Calculated properties

| formula | system | theory | remark | result |
|---|---|---|---|---|
| amorphous form of InGaZnO4 | Zn atom (with a share of the trapped electrons; neighbours O at 1.99, 1.99 and 2.19 Å; nearest metal In at 2.55 Å; 1.61 Å from the defect) at an O vacancy holding one H (charge -1; as H on metal; the missing O was bonded to 3 In and 1 Zn; nearest metals Zn at 1.6 Å, In at 1.9 Å, In at 2.4 Å, In at 2.4 Å and Ga at 3.5 Å) | HSE06 ΔSCF on r²SCAN geometries | not checked against measurements; a learned potential made the glass; metals trap two of the electrons, and in HSE06 such forms are almost never as stable as charge +1; without the cell's charged background, about 0.2 eV higher per unit of positive charge | core-level Zn 2p binding-energy shift (relative to its element's mean in the defect-free film) 0.30 eV |
| amorphous gallium zinc oxide with an atomic Ga:Zn ratio of 2:1 | Zn atom (neighbours O at 1.99, 2.02, 2.03, 2.16 and 2.16 Å; nearest metal Ga at 3.02 Å), defect-free, quenched sample 1 | r²SCAN ΔSCF | not checked against measurements; a learned potential made the glass | core-level Zn 2p binding-energy shift (relative to its element's mean in the defect-free film) -0.05 eV |
| amorphous 4:2:3 indium-gallium-zinc oxide | Zn atom (neighbours O at 1.95, 1.95, 1.98 and 1.99 Å; nearest metal Zn at 2.75 Å; 3.22 Å from the defect) at an O vacancy (charge +2; the missing O was bonded to 1 In, 2 Ga and 1 Zn; nearest metals In at 2.2 Å, Ga at 2.2 Å, Ga at 2.4 Å, Zn at 3.1 Å and Ga at 3.2 Å) | LAK ΔSCF on r²SCAN geometries | not checked against measurements; a learned potential made the glass; the structure isn't a minimum in HSE06; without the cell's charged background, about 0.2 eV higher per unit of positive charge | core-level Zn 2p binding-energy shift (relative to its element's mean in the defect-free film) -0.23 eV |
| amorphous indium zinc oxide with an atomic In:Zn ratio of 1:1 | Zn atom (neighbours O at 1.90, 1.95 and 2.00 Å; H at 1.69 Å; nearest metal In at 3.06 Å; 1.69 Å from the defect) at interstitial H (charge -1; as H on metal; nearest metals Zn at 1.7 Å, In at 1.8 Å, Zn at 2.5 Å, In at 2.8 Å and Zn at 3.3 Å) | r²SCAN ΔSCF | not checked against measurements; a learned potential made the glass; usually not the lowest form at this charge; without the cell's charged background, about 0.2 eV higher per unit of positive charge | core-level Zn 2p binding-energy shift (relative to its element's mean in the defect-free film) -0.13 eV |
| amorphous In-Ga-Zn oxide (In:Ga:Zn = 1:1:2) | nearest metal to an H on metal at an O vacancy holding two H (charge +2) | HSE06 ΔSCF on r²SCAN geometries | not checked against measurements; a learned potential made the glass; without the cell's charged background, about 0.2 eV higher per unit of positive charge; some sites include a lasting rearrangement of the glass | core-level Zn 2p binding-energy shift (relative to its element's mean in the defect-free film, mean over 4 sites where that is Zn) 0.42 eV; core-level Zn 2p binding-energy shift (relative to its element's mean in the defect-free film, lowest of 4 sites where that is Zn) 0.02 eV; core-level Zn 2p binding-energy shift (relative to its element's mean in the defect-free film, highest of 4 sites where that is Zn) 0.63 eV |
| amorphous indium zinc oxide with an atomic In:Zn ratio of 1:3 | Zn atom (neighbours O at 1.97, 1.99 and 2.03 Å; H at 1.59 Å; nearest metal Zn at 2.75 Å; 1.59 Å from the defect) at an O vacancy holding one H (charge -1; as H on metal; the missing O was bonded to 1 In and 3 Zn; nearest metals Zn at 1.5 Å, Zn at 1.7 Å, Zn at 1.8 Å, Zn at 2.6 Å and Zn at 2.9 Å) | r²SCAN ΔSCF | not checked against measurements; a learned potential made the glass; metals trap two of the electrons, and in HSE06 such forms are almost never as stable as charge +1; without the cell's charged background, about 0.2 eV higher per unit of positive charge | core-level Zn 2p binding-energy shift (relative to its element's mean in the defect-free film) -0.11 eV |